Simulation summary

Calculations on [Co(NO<sub>3</sub>)<sub>2</sub>(H<sub>2</sub>O)<sub>3</sub>](aq) (distorted pentagonal bipyramidal, quartet, ligand bound by 4 O; ligand, in any protonation state: nitrate) with B3LYP-D4/C-PCM with no outer waters yield a O-H bond length of the most positive H of 0.971 Å, a zero-point energy of 276.9 kJ/mol and a coordination number of Co of 7.

With r²SCAN+rVV10, we obtain for CoCp(CO)2 adsorbed on hydroxylated α-Al2O3(0001), with 15.3 bridging OH per nm² (coverage 0.73 per nm², intact) (remark: not checked against measurements) an adsorption energy (negative if bound) of -0.83 eV.

Calculations on the reaction In* + F* + SiBr4(g) → InBr* + SiFBr3(g) at a top In atom (originally bonded to 3 O and 3 F) on fluorinated bixbyite In<sub>2</sub>O<sub>3</sub>(111), F areal density 3.4 × 10¹⁴ cm⁻² (1.78 nm² cell) with HSE06-D3(BJ)//r²SCAN+rVV10 (remark: not checked against measurements) yield a reaction energy of the ligand's uptake of -1.22 eV.

Calculations on the gas-phase dissociation RuF5 → RuF4 + F with PBE0-D3(BJ)//ωB97X-D3(BJ) (remark: not checked against measurements) yield a bond dissociation energy at 0 K of 2.55 eV.

Calculations on a neutral Sc atom interacting with a neutral Pb atom in vacuum (lowest electronic state found, relative to the separate atoms) with scalar-relativistic Hartree-Fock (remark: not checked against measurements) yield an interaction energy (0.7 Å apart) of 769.6 eV, an interaction energy (0.8 Å apart) of 467.9 eV and an interaction energy (0.9 Å apart) of 298.2 eV.

With r²SCAN, we obtain for SiC (carborundum) [No. 216] (in tension along [100], other stresses relaxed) a volume change (at 30% tensile strain) of 26.0 %, a volume change (at 32.5% tensile strain) of 29.2 %, a volume change (at 35% tensile strain) of 31.7 %, a volume change (at 37.5% tensile strain) of 34.7 % and a volume change (at 40% tensile strain) of 36.1 %.

With BEEF-vdW on rev-vdW-DF2 geometries, we obtain for an ordered monolayer of the aminosilane C16H21NSi (O-H* + R-SiMe2(NMe2) → O-SiMe2R* + HNMe2, R = biphenyl-4-yl) on (0001)-oriented alpha-quartz SiO<sub>2</sub> substrate with 9.7 geminal surface hydroxyls per nm² (remark: this kind of calculation missed its lab check; at one density or more, includes a rearrangement of the surface) a packing density with the lowest energy per molecule (out of 1.95, 2.44 and 3.25) of 1.95 molecules/nm².

Calculations on As-doped 3C-SiC (F-43m, 7.6×10²⁰ cm⁻³, 1.56% of C sites substituted) (periodic array of neutral dopants, at the undoped r2SCAN lattice, no spin-orbit coupling) with LAK on r²SCAN geometries (remark: not checked against measurements) yield a Fermi level above the conduction band edge (undoped host with as many electrons in rigid bands) of 0.410 eV and a density of states at the Fermi level (undoped host with as many electrons in rigid bands) of 3e+21 per eV per cm³.